Calculations on a parallel bilayer of WSe2 with its upper layer shifted 5/12 of the cell's long diagonal from AbA AbA stacking (under a vertical pressure of 2 GPa, sites lettered from the bottom, anions in capitals, AbA BcB is at 1/3) with r²SCAN+rVV10 (remark: not checked against measurements) yield a H − H(AbA BcB) of 14.75 meV per unit cell, a d_int (distance between the layers' facing atomic planes) of 3.114 Å and a potential step (top vacuum minus bottom vacuum) of -48.3 mV. Calculations on polar o-Hf0.5Zr0.5O2 with 6.25% of the cations replaced by Er and 1.56% of the O sites left vacant as compensation ((111) thin film under 0% biaxial strain, one quasirandom Hf15Zr15Er2O63 supercell) with r²SCAN+rVV10 yield an average volume per cation of 33.85 Å³, a mean displacement of the anions along the polar axis from the cubic fluorite positions of 0.272 Å and a half the trace of the in-plane stress tensor (tensile positive) of 0.2 GPa. Calculations on the gas-phase dissociative electron attachment e⁻ + MnF2 → MnF + F⁻ with B2GP-PLYP-D3(BJ)//ωB97X-D3(BJ) (remark: not checked against measurements) yield a thermochemical onset at 0 K of 2.18 eV. With optB88-vdW//rev-vdW-DF2, we obtain for MoO2Cl2* + H* -> MoO2Cl* + HCl* on Mo (111) (remark: the same calculation in rev-vdW-DF2 missed its lab check; probably too high; only an estimate, as no saddle converged; a reactant or product has no intact minimum) an activation energy relative to the separately adsorbed reactants of 2.68 eV. Calculations on Cu on In's site in bixbyite In2O3 in Ia-3 (charge +1, spin 3/2, on the In site with 6 O at a mean 2.18 Å, about C1 symmetry, nucleus: Cu with 6 O at 1.99 to 2.08 Å, part of the defect and with the most spin) with DD-PBE0 on HSE06 geometries (remark: not checked against measurements; the ground state is unsure) yield a C_Q(⁶³Cu) of 6.05 MHz. Calculations on RhCp(CO)2 adsorbed on Rh(111) precovered with 5.7 NH per nm² (slab cell with a surface area of 1.57 nm²) with RPBE//rev-vdW-DF2 (remark: the same calculation in rev-vdW-DF2 missed its lab check on clean surfaces; it may split as it lands) yield a change in E_ads with respect to the pristine surface (positive = less strongly bound) of 0.94 eV. Calculations on a C atom (bonded to 2 H, C and Al, and to Ti of the surface) of intact adsorbed AlEt3 on pristine C54 TiSi2(001) (surface coverage 0.64 nm⁻²) with PBEsol ΔSCF on r²SCAN+rVV10 geometries (remark: not checked against measurements; the thin slab distorts; the surface is metastable, as it has a lower form) yield a core-level C 1s binding-energy shift (relative to C bonded to 2 H, C and Al in gaseous AlEt3, after adding the adsorbate-free surface's work function) of -1.50 eV. With r²SCAN molecular dynamics, we obtain for the recoil ejection of CH3 from the surface of amorphous SiO2 with 2.1 OSiMe3 and 2.1 OH per nm² (kick along the outward normal to the group CH3 as a whole, which has 1 C-Si bond to the surface and whose C lies 0.92 Å below the highest atom, 1.45 nm² cell at 0 K, one trajectory after a recoil of 4.962 eV) (remark: a learned potential made the glass) a net rise of the CH3 over the first 6.7 fs of 0.510 Å, a net rise of the CH3 over the first 14.48 fs of 1.01 Å, a net rise of the CH3 over the first 25.83 fs of 1.55 Å, a net rise of the CH3 over the first 40.74 fs of 2.02 Å and a net rise of the CH3 over the first 63.24 fs of 2.51 Å. With r²SCAN+rVV10//rev-vdW-DF2, we obtain for the reaction Mo(N(CH3)2)2* + H* → Mo(N(CH3)2)* + HN(CH3)2* on Si-terminated Mo3Si(110) (remark: this method puts whole depositions too far uphill) a reaction energy E_rxn, non-interacting separate adsorbates of 0.13 eV. With rev-vdW-DF2, we obtain for scission of surface-bound CCHC into surface-bound CHC and a carbon adatom on Ni(111) a C–C separation in the transition state of the bond undergoing scission of 2.03 Å, a magnitude of the TS imaginary frequency with the slab atoms held fixed of 194 cm-1, a net Bader charge of the adsorbate at the transition state of -0.96 e and a zero-point energy contribution to the forward activation barrier of -0.07 eV. Calculations on an adlayer of CH on the Si termination of TaSi2(10-12) (slab cell with a surface area of 1.53 nm²) with rev-vdW-DF2 (remark: not checked against measurements; the surface itself rearranges) yield an average formation energy per adsorbed species at 7.9 per square nanometre, relative to CH4 and H2 in the gas phase of 1.17 eV, an average formation energy per adsorbed species at 9.8 per square nanometre, relative to CH4 and H2 in the gas phase of 1.29 eV and an average formation energy per adsorbed species at 10.5 per square nanometre, relative to CH4 and H2 in the gas phase of 1.32 eV. Calculations on the isolated neutral As–Pt diatomic system (lowest state found, impact parameter b = 0, vs. E_cm) with scalar-relativistic MP2 (remark: not checked against measurements) yield a r_min at 300 eV of 0.919 Å, a r_min at 1000 eV of 0.680 Å and a r_min at 3000 eV of 0.503 Å. Calculations on a peroxide defect formed by hole self-trapping (charge state +2) in amorphous In-Ga-Zn-O (In:Ga:Zn = 2:3:1) (localized within a few Å of an O site at the valence band maximum, originally coordinated by Ga, Zn and In at 1.86, 1.88 and 2.06 Å, respectively) with HSE06 (relaxed in HSE06) (remark: a learned potential made the glass; not checked against measurements, and a related check on crystals missed; one site in one model; includes a lasting rearrangement of the glass) yield a trap depth E_c − E_t (2+/0) of 1.93 eV and a trap level E_t − E_v (2+/0) of 0.72 eV. With r²SCAN + T-matrix and Boltzmann transport, we obtain for Fe substituting for C (FeC) in β-silicon carbide (1×10²⁰ cm⁻³ neutral defects, iron relaxed off-site into a vacancy–interstitial-like configuration) (remark: this method missed its lab check; may not be converged in the phonon mesh) a phononic thermal conductivity k_ph at 200 K of 246 W/m·K, a phononic thermal conductivity k_ph at 400 K of 149 W/m·K and a phononic thermal conductivity k_ph at 600 K of 110 W/m·K. With HSE06 hybrid DFT, we obtain for P on S's site in 3R-MoS2 in R3m (on the 3a site with 3 Mo neighbours at a mean 2.40 Å) (remark: not checked against measurements) a maximum stable charge state of 0.00 e and a minimum stable charge state of -1 e. Calculations on an O atom (neighbours Zn at 1.96 Å (which has 4 O), In at 2.04 Å (5 O), In at 2.14 Å (5 O); 3.66 Å from the defect) at an O vacancy holding two H (charge +1; as two H on metals; the missing O was bonded to 2 In and 1 Zn; nearest metals Zn at 1.8 Å, In at 2.1 Å, In at 2.2 Å, In at 3.2 Å and In at 3.4 Å) in amorphous In-Zn-O with In:Zn = 1:1 with HSE06 on r²SCAN geometries (remark: a learned potential made the glass; the structure isn't a minimum in HSE06; this form is never the stable one in HSE06) yield a one-third of the trace of the ¹⁷O hyperfine tensor of -5.7 MHz, a smallest-magnitude ¹⁷O A-tensor principal component of 1.8 MHz, a ¹⁷O hyperfine principal value (intermediate in magnitude) of 2.1 MHz and a ¹⁷O HFC tensor principal value of greatest magnitude of -21.1 MHz. With PBE0-D3(BJ), we obtain for the gas-phase reaction Zr(NMe2)2(OH)2 → Zr(NMe2)(OH)2 + NMe2 (remark: not checked against measurements) a bond dissociation enthalpy at 298 K of 338.5 kJ/mol and an entropy of reaction at 298 K and 1 bar of 167 J/(mol K). Calculations on an isolated pair of neutral Ne and Tc atoms (lowest electronic state found, relative to the separate atoms) with scalar-relativistic LDA (remark: not checked against measurements) yield an energy relative to the separated atoms at R = 1.8 Å of 2.174 eV, an energy relative to the separated atoms at R = 2 Å of 0.881 eV, an energy relative to the separated atoms at R = 2.2 Å of 0.346 eV, an energy relative to the separated atoms at R = 2.4 Å of 0.119 eV, an energy relative to the separated atoms at R = 2.6 Å of 0.021 eV and an energy relative to the separated atoms at R = 2.8 Å of -0.020 eV. With r²SCAN+rVV10, we obtain for a surface Si atom (bonded to 4 Ni and Si, and to O of the adsorbate; 0.1 Å above the adsorbate-free surface's top heavy atom) beside intact adsorbed COS on clean NiSi(010) (Pnma setting, b the shortest axis) (surface coverage 0.89 nm⁻²) (remark: the thin slab distorts; the surface is metastable, as it has a lower form) a smallest bonded Si–Ni distance of 2.27 Å, a longest Si–Ni bond of 2.41 Å, a bond distance R(Si–Si) of 2.49 Å and a bond length between surface Si and adsorbate O of 1.79 Å. Calculations on F on O's site next to Sn on Hf's site in monoclinic HfO2 in P21/c (in its lowest form at each charge) with HSE06 hybrid DFT (remark: not checked against measurements) yield a lowest principal value of the defect elastic dipole, q = -1, Fermi energy at the valence-band maximum (expansion positive) of 13.0 eV, an intermediate principal double-force moment of the defect (elastic dipole, positive = expansive), charge -1, Fermi level at the top of the valence band of 17.6 eV and a maximum principal elastic dipole, charge -1, E_F − E_VBM = 0 (positive for expansion) of 23.1 eV. With r²SCAN+rVV10, we obtain for polar orthorhombic Hf0.5Zr0.5O2 with Sn substituting for 12.5% of the cations (no applied stress, one SQS realization with cell contents Hf14Zr14Sn4O64) (remark: not checked against measurements) a B_VRH of 182 GPa and a Hill-averaged shear modulus of 108 GPa. Calculations on an In atom (bonded to 6 O; 3.54 Å from the defect) at an O vacancy holding two H (charge 0; as two H on metals; the missing O was bonded to 2 In, 1 Ga and 1 Zn; nearest metals Zn at 1.9 Å, In at 2.2 Å, Ga at 2.3 Å, In at 2.6 Å and Zn at 3.1 Å) in amorphous multicomponent oxide with In, Ga and Zn cations in a mole ratio of 2:1:2 with HSE06 on r²SCAN geometries (remark: such values missed their lab check, which had only other elements; a learned potential made the glass; includes a lasting rearrangement of the glass) yield a ¹¹⁵In C_Q of 118 MHz. Calculations on Al(EtCp)(CH3)2 adsorbed on Al-terminated RuAl(100) with detailed balance with unit sticking on rev-vdW-DF2 (remark: this method missed its lab check on binding energies) yield a log10(k_des/s⁻¹) at 200 °C of 0.9, a log10(k_des/s⁻¹) at 300 °C of 4.2 and a log10(k_des/s⁻¹) at 400 °C of 6.5. Calculations on a Zn atom (bonded to 4 O at 1.90 to 2.03 Å) in a-InGaZnO4 at a low density of 4.75 g/cm³ (no defects, quench #3) with r²SCAN with semicore states (remark: such values missed their lab check; a learned potential made the glass) yield a nuclear quadrupole coupling constant C_Q of ⁶⁷Zn of -25.8 MHz.